The reaction O-Si(SiCl3)Cl2* + glycol → O-Si(SiCl3)Cl(OCH2CH2OH)* + HCl (co-reactant's ligand exchange; following O-H* + Si2Cl6 → O-Si(SiCl3)Cl2* + HCl; the grafted Si is bonded to one O of the surface; SiCl3 = trichlorosilyl) on (101)-oriented alpha-cristobalite SiO$_2$ with a silanol number of 4.9 OH/nm2 (all single silanols) (1.63 nm² cell) was studied in transition-state theory on HSE06-D3(BJ)//r2SCAN+rVV10 with a CCSD(T) cluster correction (remark: r2SCAN+rVV10 missed its lab check on barriers; a higher saddle may lie on the way), where its base-10 logarithm of the forward reaction rate constant (s⁻¹) from the adsorbed complex at 300 °C equals 6.6 and its base-10 logarithm of the forward reaction rate constant (s⁻¹) from the adsorbed complex at 400 °C equals 7.5.
Within transition-state theory on ωB97M-V//r2SCAN+rVV10, the reaction N-H* + VO(OiPr)3 → N-VO(OiPr)2* + iPrOH (first ligand exchange) on (0001) surface of β-Si$_3$N$_4$ covered by 6.0 NH$_2$ and 6.0 NH per nm² (1.50 nm² cell) (remark: r2SCAN+rVV10 missed its lab check on barriers) is found to have a log10 of the surface reaction rate constant in s⁻¹, starting from the adsorbed state, at 100 °C of -1.8, a log10 of the surface reaction rate constant in s⁻¹, starting from the adsorbed state, at 200 °C of 1.2, a log10 of the surface reaction rate constant in s⁻¹, starting from the adsorbed state, at 300 °C of 3.2 and a log10 of the surface reaction rate constant in s⁻¹, starting from the adsorbed state, at 400 °C of 4.5.
Within transition-state theory on rev-vdW-DF2//r2SCAN+rVV10, the etch step (*Ge)SiH3 + HF(g) + H2O(g) → *GeH + H2O(g) + SiH3F(g) (HF breaking the last Si-Ge back bond, with H2O as the proton's relay) on Ge(111) with a monolayer of H (one on each outermost Ge atom) (1.25 nm² cell) (remark: r2SCAN+rVV10 missed its lab check on barriers) is found to have a log10 k (k in s⁻¹, reaction from the adsorbed state, 25 °C) of -4.6, a log10 k (k in s⁻¹, reaction from the adsorbed state, 250 °C) of 1.5 and a log10 k (k in s⁻¹, reaction from the adsorbed state, 600 °C) of 4.7.
Within transition-state theory on HSE06-D3(BJ)//r2SCAN+rVV10 with a ωB97M-V cluster correction, the etch step (*Si)3Si(OH) + HF(g) + H2O(g) → (*Si)2SiF(OH) + *SiH + H2O(g) (HF breaking the Si-Si back bond, with H2O as the proton's relay) on Si(111) surface with each topmost Si atom capped by a single OH (1.15 nm² cell) (remark: r2SCAN+rVV10 missed its lab check on barriers; a higher saddle may lie on the way) is found to have a log10 k (k in s⁻¹, reaction from the adsorbed state, 25 °C) of -21.1, a log10 k (k in s⁻¹, reaction from the adsorbed state, 250 °C) of -6.5 and a log10 k (k in s⁻¹, reaction from the adsorbed state, 600 °C) of 1.3.